Computed values

Compound	Space group	System	Functional	Remark	Result
Rb₄P₃(021)	Cmcm, #63	-	RPBE	on (021), next to P and Rb	barrier to splitting adsorbed N2 in RPBE 2.57 eV; barrier to splitting gaseous N2 in RPBE 2.37 eV; energy of N2's fragments side by side in RPBE 0.11 eV; transition-state energy for splitting N2 in RPBE 2.37 eV
CaTbTl₂(100)	P4/mmm, #123	-	RPBE	on the TbTl side of (100), next to Ca, Tb and Tl	barrier to splitting adsorbed N2 in RPBE 0.65 eV; energy of N2's fragments side by side in RPBE -1.38 eV
Ta2TcB2	Pnnm	(221) surface	RPBE	on (221), next to Ta and Tc	barrier to splitting adsorbed N2 in RPBE 0.40 eV; energy of N2's fragments side by side in RPBE -2.61 eV
Sc₃Ru₄Bi(110)	Im-3m, #229	-	RPBE	on the ScRu side of (110), next to Ru and Sc	barrier to splitting adsorbed N2 in RPBE 1.45 eV; transition-state energy for splitting N2 in RPBE 0.08 eV; energy of N2's fragments side by side in RPBE -0.70 eV
Zr3Ru4Bi	Im-3m	(110) surface	RPBE	on the ZrRu side of (110), next to Ru and Zr	barrier to splitting adsorbed N2 in RPBE 0.72 eV; transition-state energy for splitting N2 in RPBE 0.06 eV; energy of N2's fragments side by side in RPBE -1.19 eV
Sc₂GeN(10-10)	P6₃/mmc, #194	-	RPBE	on (10−10), next to Ge and Sc	barrier to splitting adsorbed N2 in RPBE 2.25 eV; barrier to splitting gaseous N2 in RPBE 1.95 eV; energy of N2's fragments side by side in RPBE -0.22 eV; transition-state energy for splitting N2 in RPBE 1.95 eV